DFT results

formula; case; method; remark; result
non-crystalline InGaZnO4 formed by cooling at 3 kelvin per picosecond; "Zn atom (neighbours O at 1.91, 1.95 and 1.98 Å; nearest metal In at 2.95 Å; 2.08 Å from the defect) at an O vacancy (charge +1; the missing O was bonded to 1 Ga and 3 Zn; nearest metals Ga at 1.8 Å, Zn at 2.1 Å, Zn at 2.9 Å, Zn at 3.1 Å and Ga at 3.3 Å)"; r2SCAN; "a learned potential made the glass; it may ionize in a larger cell; this form is never the stable one in HSE06"; "s-projected atomic spin population (PAW sphere) 0.009 electrons; n_p↑ − n_p↓ within the atomic PAW sphere 0.010 electrons; d-orbital spin population in the atom's PAW sphere 0.008 electrons"
amorphous multicomponent oxide with In, Ga and Zn cations in a mole ratio of 1:3:6; "Zn atom (neighbours O at 1.94, 1.96 and 2.05 Å; nearest metal Zn at 2.81 Å; 1.9 Å from the defect) with the most spin in its sphere at an O vacancy holding one H (charge 0; as H on metal; the missing O was bonded to 1 In, 1 Ga and 2 Zn; nearest metals Zn at 1.7 Å, Zn at 1.9 Å, Ga at 2.2 Å, In at 2.3 Å and Zn at 2.8 Å)"; HSE06 on r2SCAN geometries; "a learned potential made the glass; it may ionize in a larger cell; this form is never the stable one in HSE06"; "s-projected atomic spin population (PAW sphere) 0.082 electrons; n_p↑ − n_p↓ within the atomic PAW sphere 0.054 electrons; d-orbital spin population in the atom's PAW sphere -0.001 electrons"
amorphous multicomponent oxide with In, Ga and Zn cations in a mole ratio of 1:1:2; "In atom (neighbours O at 2.05, 2.12, 2.19, 2.22, 2.26 and 2.35 Å; nearest metal Zn at 3.02 Å; 4.73 Å from the defect) at an O vacancy (charge +1; the missing O was bonded to 2 In and 2 Zn; nearest metals Zn at 1.9 Å, In at 2.0 Å, In at 2.5 Å, Zn at 3.0 Å and Ga at 3.4 Å)"; LAK on r2SCAN geometries; "a learned potential made the glass; this form is never the stable one in HSE06"; "s-projected atomic spin population (PAW sphere) 0.003 electrons; n_p↑ − n_p↓ within the atomic PAW sphere 0.002 electrons; d-orbital spin population in the atom's PAW sphere 0.001 electrons"
amorphous multicomponent oxide with In, Ga and Zn cations in a mole ratio of 3:1:2; "In atom (neighbours O at 2.07, 2.13, 2.17, 2.17, 2.46 and 2.61 Å; nearest metal In at 3.27 Å; 4.53 Å from the defect) at interstitial H (charge 0; as H on metal; nearest metals Zn at 1.7 Å, Zn at 1.8 Å, Zn at 3.0 Å, In at 3.6 Å and In at 3.7 Å)"; r2SCAN; "a learned potential made the glass; the structure isn't a minimum in HSE06; this form is never the stable one in HSE06"; "s-projected atomic spin population (PAW sphere) -0.002 electrons; n_p↑ − n_p↓ within the atomic PAW sphere -0.001 electrons; d-orbital spin population in the atom's PAW sphere 0.001 electrons"
non-crystalline Ga-Zn oxide of metal composition Ga:Zn = 1:5; "O atom (neighbours Ga at 1.87 Å (which has 3 O), Zn at 2.00 Å (4 O), Zn at 2.04 Å (4 O), Zn at 2.36 Å (4 O); 2.7 Å from the defect) at an O vacancy holding one H (charge 0; as H on metal; the missing O was bonded to 1 Ga and 2 Zn; nearest metals Zn at 1.8 Å, Zn at 2.1 Å, Zn at 2.7 Å, Zn at 2.8 Å and Ga at 2.8 Å)"; r2SCAN; "a learned potential made the glass; the structure isn't a minimum in HSE06; this form is never the stable one in HSE06"; "s-projected atomic spin population (PAW sphere) 0.010 electrons; n_p↑ − n_p↓ within the atomic PAW sphere 0.115 electrons"